Calculated properties

Compound & Case & Method & Remark & Surface stress f along the 5.08 Å cell axis (f > 0 for tension) [N/m] & Surface stress τ transverse to the 5.08 Å unit-cell edge (τ > 0 tensile) [N/m] & Absolute shear surface stress along the 5.08 Å lattice vector [N/m] \\
\hline
unsupported 16-cation-layer ZrO2 (112) slab cleaved from the tetragonal P42/nmc phase & Miller indices referred to a 3.6 × 3.6 × 5.2 Å cell, clean surface & r²SCAN+rVV10 & not checked against measurements & -2.13 & 5.57 & 0.04 \\